First-principles data

formula & symmetry & system & theory & remark & result \\
\hline
zirconium carbide & Fm-3m, no. 225 & migration of the iridium interstitial & r²SCAN & not checked against measurements & migration barrier in all three dimensions 1.63 eV; dissolution energy of Ir at the rate-limiting saddle point (reference: bulk iridium) 8.60 eV; energy of the true interstitial relative to the lowest-energy configuration, in which it occupies a host site 0.73 eV; activation energy for migration as a true interstitial, with no stop on a host atom's site 0.90 eV \\
vanadium nitride & P-6m2, no. 187 & platinum diffusion via vacancies, occupying the N lattice site, associated with a missing N atom & optB86b-vdW on r2SCAN geometries & not checked against measurements; an upper bound; activation energies built on it missed their lab check & migration barrier in all three dimensions 3.61 eV; E$_{saddle}$,max (solute hops) − E$_{min}$ (solute–vacancy pair) 1.41 eV \\
alpha-quartz GeO2 & P3121 & S migration by the interstitial mechanism, path: the lowest for long-range travel along one line, charge 0 & HSE & not checked against measurements & migration energy barrier 1.19 eV \\
molybdenum phosphide & P-6m2, no. 187 & niobium diffusion via vacancies, occupying the Mo lattice site, associated with a missing Mo atom & optB86b-vdW on r2SCAN geometries & not checked against measurements; a structure wasn't relaxed in its final electronic state; activation energies built on it missed their lab check & activation energy for migration within the (001) plane 4.03 eV; upper bound on the 3D migration barrier 5.47 eV; E$_{saddle}$,max (solute hops) − E$_{min}$ (solute–vacancy pair) 3.83 eV \\
α-alumina & - & migration of the manganese interstitial, path: the lowest for long-range travel within one plane, charge +1 & GGA-PBEsol & a change of spin could lower the barrier; not checked against measurements & migration energy barrier 2.87 eV \\
Ti2AlC & P63/mmc & Cr migration by the vacancy mechanism, on Al's site, paired with a vacancy of Al & r²SCAN & not checked against measurements; activation energies built on it missed their lab check & activation energy for migration within the (001) plane 0.80 eV; E$_{saddle}$,max (solute hops) − E$_{min}$ (solute–vacancy pair) 0.56 eV \\
interstitial diffusion of N along the (131) twin boundary of the C54 phase of TiSi$_{2}$ & - & cell setting with a < b < c & GGA-PBEsol & not checked against measurements & migration activation energy E$_{a}$,m parallel to [10-1] 1.67 eV; migration barrier in the plane, perpendicular to [10-1] 1.82 eV; lowest-direction migration energy relative to bulk 0.86 eV; migration barrier in the easiest direction minus the bulk's, plus the segregation energy -0.24 eV \\
tantalum nitride & P-62m, no. 189 & migration of the cobalt interstitial & r²SCAN & not checked against measurements & energy barrier for migration parallel to [001] 1.85 eV; migration barrier in all three dimensions 2.98 eV \\
Au & Fm-3m & Na migration by the vacancy mechanism, on Au's site, paired with a vacancy of Au & RPBE on r2SCAN geometries & not checked against measurements & migration barrier in all three dimensions 0.43 eV; E$_{saddle}$,max (solute hops) − E$_{min}$ (solute–vacancy pair) 0.23 eV; solute–vacancy binding energy (positive = attractive) 0.01 eV \\
divanadium nitride & P-31m, no. 162 & migration of the titanium interstitial & r²SCAN & not checked against measurements; a lower path may be missing & migration barrier in all three dimensions 1.65 eV; dissolution energy of Ti at the rate-limiting saddle point (reference: bulk titanium) 6.34 eV; activation energy for migration as a true interstitial, with no stop on a host atom's site 0.98 eV \\
RuTi & Pm-3m & Mg migration by the vacancy mechanism, on Ru's site, paired with a vacancy of Ru & optB86b-vdW on r2SCAN geometries & not checked against measurements; an upper bound; activation energies built on it missed their lab check & migration barrier in all three dimensions 4.06 eV; E$_{saddle}$,max (solute hops) − E$_{min}$ (solute–vacancy pair) 3.26 eV \\
hafnium diboride & P6/mmm, no. 191 & rhenium diffusion via vacancies, occupying the Hf lattice site, associated with a missing Hf atom & RPBE on r2SCAN geometries & not checked against measurements; activation energies built on it missed their lab check & activation energy for migration within the (001) plane 5.78 eV; upper bound on the 3D migration barrier 8.60 eV; E$_{saddle}$,max (solute hops) − E$_{min}$ (solute–vacancy pair) 5.69 eV \\
vanadium aluminum carbide & P6$_{3}$/mmc, no. 194 & platinum diffusion via vacancies, occupying the Al lattice site, associated with a missing Al atom & RPBE on r2SCAN geometries & not checked against measurements; activation energies built on it missed their lab check & activation energy for migration within the (001) plane 0.89 eV; E$_{saddle}$,max (solute hops) − E$_{min}$ (solute–vacancy pair) 0.89 eV \\
hafnium nitride & Fm-3m, no. 225 & migration of the palladium interstitial & RPBE on r2SCAN geometries & not checked against measurements & migration barrier in all three dimensions 1.20 eV; dissolution energy of Pd at the rate-limiting saddle point (reference: bulk palladium) 9.37 eV; energy of the true interstitial relative to the lowest-energy configuration, in which it occupies a host site 1.15 eV; activation energy for migration as a true interstitial, with no stop on a host atom's site 0.05 eV \\
diffusion of the interstitial F along the Σ3 (111)[1-10] symmetric tilt grain boundary in CsCl-type RuAl & - & - & r²SCAN & not checked against measurements & migration activation energy E$_{a}$,m parallel to [1-10] 1.57 eV; migration activation energy E$_{a}$,m parallel to [11-2] 1.57 eV; lowest-direction migration energy relative to bulk 1.45 eV; migration barrier in the easiest direction minus the bulk's, plus the segregation energy -0.94 eV \\
in-plane diffusion of the H interstitial within the (101) twin boundary in MnP-type NiSi & - & - & r²SCAN & not checked against measurements; some host atoms leave their sites in the lowest form & migration activation energy E$_{a}$,m parallel to [010] 0.75 eV; migration activation energy E$_{a}$,m parallel to [-101] 0.94 eV; lowest-direction migration energy relative to bulk 0.48 eV; migration barrier in the easiest direction minus the bulk's, plus the segregation energy -0.30 eV \\
boundary diffusion of the substitutional-Co/Al-site-vacancy pair along the Σ3 (111) symmetric tilt boundary with [1-10] tilt axis in CsCl-type IrAl & - & - & RPBE & not checked against measurements; the defect probably lies lower away from the boundary & migration activation energy E$_{a}$,m parallel to [1-10] 0.94 eV; migration activation energy E$_{a}$,m parallel to [11-2] 0.94 eV \\
rutile SnO2 & P42/mnm & Ar migration by the interstitial mechanism, path: the lowest for long-range travel along one line, charge 0 & GGA-PBEsol & not checked against measurements & migration energy barrier 0.22 eV; migration volume (positive if pressure raises the barrier) 1.2 Å³; biaxial strain sensitivity of the activation energy for migration, (001) plane, tension positive -21 meV/%; minimum strain derivative of the migration barrier over orientations, uniaxial stress along [100] (tensile strain positive) -10 meV/%; highest change in migration barrier per unit tensile strain over all orientations, uniaxial stress along [100] 1 meV/% \\
diffusion of the Ti vacancy along the Σ5 (210)[001] symmetric tilt grain boundary in rock-salt TiN & - & - & r²SCAN & not checked against measurements & migration activation energy E$_{a}$,m parallel to [001] 3.18 eV; migration activation energy E$_{a}$,m parallel to [1-20] 3.14 eV; lowest-direction migration energy relative to bulk -0.73 eV; migration barrier in the easiest direction minus the bulk's, plus the segregation energy -1.01 eV \\
RhSi & Pnma & Ag migration by the vacancy mechanism, on Si's site, paired with a vacancy of Si, axes b < a < c & optB86b-vdW on r2SCAN geometries & not checked against measurements; activation energies built on it missed their lab check & energy barrier for migration parallel to [010] 0.84 eV; upper bound on the 3D migration barrier 1.97 eV; E$_{saddle}$,max (solute hops) − E$_{min}$ (solute–vacancy pair) 0.25 eV \\
zinc-blende AlAs & F-43m & Br migration by the interstitial mechanism, path: the lowest for long-range travel, charge +1 & HSE & not checked against measurements & migration energy barrier 1.25 eV; migration volume (positive if pressure raises the barrier) 4.9 Å³; rate of change of the diffusion barrier with equibiaxial tensile strain in the (001) plane, lowest value over orientations -70 meV/%; maximum ∂E$_{m}$/∂ε$_{biax}$ over orientations, (001) plane, tensile strain positive 67 meV/%; minimum strain derivative of the migration barrier over orientations, uniaxial stress along [110] (tensile strain positive) -38 meV/%; highest change in migration barrier per unit tensile strain over all orientations, uniaxial stress along [110] 33 meV/% \\
ruthenium monosilicide & Pm-3m, no. 221 & migration of the beryllium interstitial & PBEsol on r2SCAN geometries & not checked against measurements & migration barrier in all three dimensions 0.97 eV; dissolution energy of Be at the rate-limiting saddle point (reference: bulk beryllium) 4.83 eV \\
CNTi$_{2}$ & I4$_{1}$/amd, no. 141 & manganese diffusion via vacancies, ordered alloy, substitutional on the Ti site, paired with a Ti vacancy & optB86b-vdW on r2SCAN geometries & not checked against measurements; activation energies built on it missed their lab check & migration barrier in all three dimensions 4.03 eV; E$_{saddle}$,max (solute hops) − E$_{min}$ (solute–vacancy pair) 3.02 eV \\
trimolybdenum silicide & Pm-3n, no. 223 & migration of the zinc interstitial & RPBE on r2SCAN geometries & not checked against measurements & migration barrier in all three dimensions 1.08 eV; dissolution energy of Zn at the rate-limiting saddle point (reference: bulk zinc) 6.84 eV \\
Nb & Im-3m & Be migration by the vacancy mechanism, on Nb's site, paired with a vacancy of Nb & optB86b-vdW on r2SCAN geometries & not checked against measurements & migration barrier in all three dimensions 0.91 eV; E$_{saddle}$,max (solute hops) − E$_{min}$ (solute–vacancy pair) 0.91 eV; solute–vacancy binding energy (positive = attractive) 0.41 eV \\